{"compound": "BaAgZrF7", "space_group": "Pnma", "method": "DFT (r2SCAN)", "enthalpy of formation [eV atom⁻¹]": -3.6}
{"compound": "Sn3NiLa2", "space_group": "Pmm2, no. 25", "method": "DFT (r2SCAN)", "Drude plasma frequency [eV]": 2.06, "Fermi-surface rms average of v_F [×10⁵ m/s]": 3.19, "bulk resistivity × electron mean free path [×10⁻¹⁶ Ω m²]": 41.0, "smallest principal plasma frequency [eV]": 2.02, "largest principal plasma frequency [eV]": 2.12, "resistivity × MFP along the best axis [×10⁻¹⁶ Ω m²]": 35.3}
{"compound": "Ag6Se2S", "space_group": "C2/c", "method": "r2SCAN shifted to the HSE06 gap", "refractive index in the long-wavelength limit": 2.84, "high-frequency relative permittivity": 8.05, "refractive index at a wavelength of 589 nm": 3.34, "birefringence in the long-wavelength limit": 0.117, "birefringence (λ = 589 nm)": 0.324, "photon energy at which the direct absorption coefficient reaches 1 μm⁻¹ [eV]": 1.48}
{"compound": "CsReOF6", "space_group": "P21/c", "method": "DFT (r2SCAN)", "bulk-to-shear modulus ratio": 2.12, "longitudinal acoustic velocity [km/s]": 2.24, "shear wave velocity [km/s]": 1.21, "average sound speed v_avg [km/s]": 1.35, "Debye characteristic temperature [K]": 156, "κ_ph,min [W/m·K]": 0.39}
{"compound": "In2HgTeS3", "space_group": "P1, no. 1", "method": "r2SCAN+rVV10", "average atomic basin volume of mercury from Bader analysis [Å^3]": 26.2, "average atomic basin volume of indium from Bader analysis [Å^3]": 20.3, "average atomic basin volume of tellurium from Bader analysis [Å^3]": 38.1, "average atomic basin volume of sulfur from Bader analysis [Å^3]": 30.4}
{"compound": "AgMgSrGe2", "space_group": "I-4m2, no. 119", "method": "DFT (r2SCAN)", "average atomic basin volume of strontium from Bader analysis [Å^3]": 19.5, "average atomic basin volume of magnesium from Bader analysis [Å^3]": 6.9, "average atomic basin volume of silver from Bader analysis [Å^3]": 24.7, "average atomic basin volume of germanium from Bader analysis [Å^3]": 29.7}
{"compound": "Tl2IBr", "space_group": "P4/mmm", "method": "r2SCAN+rVV10", "calculated minimum vertical band gap in the presence of SOC [eV]": 1.61}
{"compound": "Pd4SbAs", "space_group": "Cmc2_1, no. 36", "method": "DFT (r2SCAN)", "antimony electric field gradient (V_zz) [×10²¹ V/m²]": -7.64, "η_Q(Sb)": 0.91, "modulus of the antimony nuclear quadrupole coupling e²Qq/h [MHz]": 100, "highest ν_NQR(Sb) [MHz]": 26.9, "arsenic electric field gradient (V_zz) [×10²¹ V/m²]": 7.26, "η_Q(As)": 0.56}
{"compound": "SrRuSi", "space_group": "P4/nmm", "method": "DFT (r2SCAN)", "bare Drude plasma energy [eV]": 1.76, "unscreened plasma energy (minimum over polarisation directions) [eV]": 1.11, "lowest plasmon energy [eV]": 13.28, "opaque-surface solar absorptance α_sol [%]": 54, "VLT (10 nm film) [%]": 48, "energy width ΔE of the hyperbolic window [eV]": 0.00}
{"compound": "Cu5Pd5Y2", "space_group": "Pmmm, no. 47", "method": "DFT (r2SCAN)", "density of states at the Fermi level [per eV per atom]": 0.34}
{"compound": "ZnSrSbF", "space_group": "P4/nmm, no. 129", "method": "DFT (r2SCAN)", "fluorine electric field gradient (V_zz) [×10²¹ V/m²]": -0.48, "η_Q(F)": 0.00}
{"compound": "Ac3SbN2", "space_group": "Cmcm, no. 63", "method": "r2SCAN+rVV10", "average Bader charge of Ac [e]": 1.83, "average Bader charge of Sb [e]": -1.85, "average Bader charge of N [e]": -1.82}
{"compound": "Rh2Sr2P", "space_group": "C2/c, no. 15", "method": "DFT (r2SCAN)", "real part ε_1 of the complex permittivity for 633 nm light": 3.3, "Im(ε) at 633 nm": 18}
{"compound": "SrSn2Br6·5H2O", "space_group": "C2/c", "method": "r2SCAN+SOC", "r2SCAN band gap with spin-orbit coupling [eV]": 3.50}
{"compound": "CaAuGaAl", "space_group": "Cmc21", "method": "DFT (r2SCAN)", "bare Drude plasma energy [eV]": 4.60, "unscreened plasma energy (minimum over polarisation directions) [eV]": 4.17, "lowest plasmon energy [eV]": 13.19, "−ε′/ε″ (633 nm)": 0.06, "opaque-surface solar absorptance α_sol [%]": 42, "VLT (10 nm film) [%]": 22}
{"compound": "C9H19NO7", "space_group": "P1, no. 1", "method": "r2SCAN+rVV10", "11 component of the elastic stiffness tensor in Voigt notation [GPa]": 28.9, "12 component of the elastic stiffness tensor in Voigt notation [GPa]": 20.9, "13 component of the elastic stiffness tensor in Voigt notation [GPa]": 10.6, "22 component of the elastic stiffness tensor in Voigt notation [GPa]": 39.3, "23 component of the elastic stiffness tensor in Voigt notation [GPa]": 16.2, "33 component of the elastic stiffness tensor in Voigt notation [GPa]": 29.4}